Calculations on PO2 (P21/c) with rev-vdW-DF2 (remark: doubtful: two programs disagree under rev-vdW-DF2) yield a Poisson's ratio (Voigt–Reuss–Hill average) of 0.174. Calculations on Mn2Pd5Sb (I4/mmm, tetragonal) with hybrid DFT (HSE06) yield a near-Fermi-level density of states (DOS, window half-width ≈ 0.2 eV) of 0.302 states/eV per atom and a maximum local spin moment of 4.423 μB. Calculations on Mg2ZrPbO6 (R3) with hybrid DFT (HSE06) yield a V/N of 12 Å³ per atom. Calculations on InSn2Te4 (P2/m, monoclinic) with r2SCAN+SOC yield a near-Fermi-level density of states (DOS, window half-width ≈ 0.2 eV) of 0.362 states/eV per atom. With DFT (r2SCAN), we obtain for MnSbS2Br (C2/m, monoclinic) (biaxially strained by -3% in the (001) plane, cell otherwise fixed) a calculated band gap of 1.3 eV. Calculations on C3H6N8 (P-1) (+1% biaxial strain in the (001) plane) with MS0 yield a calculated band gap of 4.6 eV. Calculations on Ag5Lu (C2/m, monoclinic) with hybrid DFT (HSE06) yield a lowest optical phonon frequency at Γ (imaginary shown as negative) of 63.40 cm⁻¹. Calculations on PtAgKF6 (P312, trigonal) (+1% biaxial strain parallel to (0001)) with DFT (r2SCAN) yield a calculated lowest direct band-gap energy E_dir of 2.450 eV. With DFT-PBEsol, we obtain for NiBaGe3 (I4mm, tetragonal) (keeping the BaPtGe3 lattice) a near-Fermi-level density of states (DOS, window half-width ≈ 0.2 eV) of 0.411 states/eV per atom. With PBEsol+DMFT, we obtain for VMo3S8 (P-6m2, hexagonal) a largest lasting magnetic moment of any d shell in the paramagnetic regime of 0.470 μB, a highest instantaneous on-site magnetic moment of the d electrons of 1.812 μB and a quasi-particle mass in units of the bare band mass of 1.433. Calculations on Cs2SF2Br4 (I4/mmm, tetragonal) with hybrid DFT (HSE06) yield a volumetric mass density of 3.595 g cm⁻³, an avg. NN distance rNN of 2.544 Å, a unit cell dimension a of 7.569 Å, a unit cell dimension c of 10.57 Å and an average distance from the F site to its first coordination shell of 1.774 Å. With GW (G0W0 from HSE06), we obtain for rocksalt YN (Fm-3m, cubic) a calculated band gap of 1.1 eV. Measurements on it find a band gap of 1.5 eV. With DFT-PBEsol, we obtain for Ni4FeY (F-43m, cubic) a magnetization M of 0.7 μ_B/atom. In the lab, Ni4FeY (P6/mmm) shows a saturation moment per atom of 0.597 μB. With DFT (r2SCAN), we obtain for Au3PdSb6 (P3m1, trigonal) a V/N of 25 Å³ per atom. With DFT (r2SCAN), we obtain for Mo4Ti (C2/m, monoclinic) an average of the 8 shortest interatomic distances from the Ti site of 2.740 Å. With SCAN+rVV10, we obtain for Ca2VO4 (I-42d) (spins ferromagnetic) a formation energy of -3.1 eV per atom. With PET-OMat-S (machine-learned potential), we obtain for Cr2FeSrO8 (P-3m1, trigonal) (+1% axial strain in the [11-20] direction) a total energy per atom referenced to zero strain of 0.283 meV/atom and an applied uniaxial stress (σ > 0 for tension) of 0.634 GPa. Calculations on PtFe (Pm-3m, cubic) with MEAM (force field) (remark: not the ground state) yield a ΔE relative to P4/mmm of 256.1 meV/atom. Calculations on InMnAu2 (Fm-3m) (on the lattice of MgMnAu2) with DFT-PBEsol yield a near-Fermi-level density of states (DOS, window half-width ≈ 0.2 eV) of 0.381 states/eV per atom, a Fermi velocity averaged over the Fermi surface of 8.300 10⁵ m/s, a spin polarization P close to the Fermi level of -24.37 % and a maximum local spin moment of 3.689 μB. Calculations on GaAu3Mg4 (R-3m, rhombohedral) with DFT-PBEsol yield a near-Fermi-level density of states (DOS, window half-width ≈ 0.2 eV) of 0.286 states/eV per atom. Calculations on CdBaH4F8 (F222, orthorhombic) with hybrid DFT (HSE06) yield a formation energy of -2.3 eV per atom. Calculations on Cu6PtCo (P-6m2, hexagonal) with HISS yield a V/N of 13 Å³ per atom. Calculations on Zn5Pb3S6Te2 (P3m1, trigonal) (keeping the Cd3Zn5S6Te2 lattice) with HISS+SOC yield an electron effective mass m* of 0.64 m_0. Calculations on Al3Pd4Hf (R-3m, rhombohedral) with SCAN (remark: doubtful: it includes the strain energy of another functional's geometry) yield a formation energy of -1.0 eV per atom.